Calculated properties

With r2SCAN+rVV10, we obtain for a neutral Se interstitial in Cr3GaTiSe8 [R3m] (26-atom cell, from the pure elements) (remark: doubtful: it includes the strain energy of another functional's geometry) a defect formation energy of 1.9 eV. Calculations on the (11-20) surface of HgGa4P4Se [R3m] (3.9 Å film) with HSE yield a computed band gap of 2.4 eV.